Simulation summary

PBEsol run on MnGa (P2_13) finished: length of lattice vector a = 4.717 Å, crystallographic density Dx = 7.892 g/cm3, average nearest-neighbor distance = 2.451 Å, minimum interatomic distance = 2.451 Å
PBE run on ReRu3 (P6_3/mmc), Mo_Re, 1 in 6 finished: length of lattice vector a = 5.477 Å, c-axis lattice parameter = 4.329 Å, average distance from the impurity site to the 12 nearest atoms = 2.715 Å, per-atom volume change ΔV/V0 = 0.246 %
LDA run on pyrite-type PdAs2 finished: length of lattice vector a = 5.954 Å [observed: a = 5.97 Å (C2 (pyrite type))]
PBEsol run on AgCuAl (Imm2) finished: length of lattice vector a = 3.022 Å, unit cell dimension b = 3.236 Å, c-axis lattice parameter = 8.663 Å